KLaS4 (P4/nbm)
functional: r²SCAN+rVV10
volume: 24.8 Å³/atom

Al2Ba2Ga (C2/m)
functional: r2SCAN
interband ε2 (0.5 eV): 36
interband ε2 (0.75 eV): 26
interband ε2 (1 eV): 19
interband ε2 (1.25 eV): 19
interband ε2 (1.5 eV): 16
interband ε2 (2 eV): 12

HfS4Ti (P2/m)
functional: HSE06
calculated least direct gap: 1.29 eV
calculated band gap with spin-orbit coupling: 1.08 eV
calculated least direct gap with spin-orbit coupling: 1.23 eV

TlCr(SO4)2 (C2/m)
functional: r²SCAN+U
Neel temperature: 2.3 K
mean field temperature: 14 K
Curie Weiss temperature: -10 K

CoPtZr2 (Amm2)
functional: r2SCAN
electrons per atom (filled shells, Zr 4d): 3.0
band centre from the Fermi level (filled shells, Zr 4d): -2.33 eV
electrons per atom (filled shells, Co 3d): 7.9
band centre from the Fermi level (filled shells, Co 3d): -1.79 eV
electrons per atom (filled shells, Pt 5d): 8.9
band centre from the Fermi level (filled shells, Pt 5d): -4.24 eV

C4H10Cl2FeN2 (C2/c)
functional: r²SCAN+rVV10 shifted to the HSE06 gap
refractive index at long wavelengths: 1.62
electronic permittivity: 2.62
refractive index at 589 nm: 1.63
birefringence at long wavelengths: 0.036
birefringence at 589 nm: 0.040
Abbe number: 56

FrTiTe2 (C2/c)
functional: r²SCAN+rVV10 shifted to the HSE06 gap
refractive index at 589 nm (along b): 2.34
refractive index at 589 nm (perpendicular to the bc plane): 2.37
refractive index at 589 nm (along c): 3.03

NbW3 (P4/mmm)
functional: r2SCAN
field gradient Vzz (Nb): -0.87 ×10²¹ V/m²
field gradient's asymmetry (Nb): 0.00
quadrupole coupling size (Nb): 6.70 MHz
highest NQR line (Nb): 1.12 MHz